Simulation summary

DD-PBE0 on HSE06 geometries run on beta-silicon nitride, aluminum substitutional on silicon complexed with an oxygen interstitial defect, charge +1, spin 1, about C1 symmetry, nucleus: O with 1 N at 1.45 Å and 1 Al at 1.92 Å, part of the defect, 3.63 Å from the atom with the most spin (remark: the sign means little, as η is near 1) finished: ¹⁷O nuclear quadrupole coupling e²Qq/h = -14.3 MHz
DD-PBE0 on HSE06 geometries run on monoclinic zirconia, antimony substitutional on zirconium, charge 0, spin 1/2, about C1 symmetry, nucleus: O with 3 Zr at 2.11 to 2.22 Å, 2.55 Å from the atom with the most spin (remark: this charge is never the stable one; the sign means little, as η is near 1) finished: ¹⁷O nuclear quadrupole coupling e²Qq/h = 0.70 MHz
r2SCAN on HSE06 geometries run on zinc oxide, copper substitutional on zinc, charge +1, spin 1, about C1 symmetry, nucleus: O with 1 Cu at 1.88 Å and 3 Zn at 2.00 to 2.05 Å, 1.88 Å from the atom with the most spin finished: ¹⁷O nuclear quadrupole coupling e²Qq/h = -2.50 MHz, spin-up minus spin-down electron count in the atom's Voronoi cell = 0.183 electrons
r2SCAN on HSE06 geometries run on monoclinic IGZO [P2/m], hafnium substitutional on indium complexed with a gallium vacancy, Ga and Zn ordered in rows, charge -1, spin 1/2, on the In site with 6 O at a mean 2.19 Å, about C1 symmetry, nucleus: O with 2 Zn at 1.96 Å and 1 Ga at 2.17 Å, with the most spin finished: ¹⁷O nuclear quadrupole coupling e²Qq/h = -12.2 MHz, spin-up minus spin-down electron count in the atom's Voronoi cell = 0.779 electrons